Computed values

compound	symmetry	theory	remark	magnetic moment [μ_B/atom]
rhombohedral barium cerate	R-3c, #167	r²SCAN+rVV10	-	0.00
monoclinic LiBaBS3	P21/c, #14	r2SCAN	-	0.00
Ir3Te8	R-3	r²SCAN+rVV10	-	0.00
hexagonal promethium(III) chloride (PmCl3)	P63/mmc, #194	r²SCAN+rVV10	4f moments left out	0.00
rhombohedral iridium trioxide (IrO3)	R-3c, #167	r2SCAN	-	0.00
orthorhombic cesium zinc phosphate (CsZnPO4)	Pna21, #33	r²SCAN+rVV10	-	0.00
rhombohedral Ga3O3(PO4)	R3m, #160	HSE06	-	0.00
monoclinic GeNbTe6	Pm, #6	r²SCAN+D4	-	0.00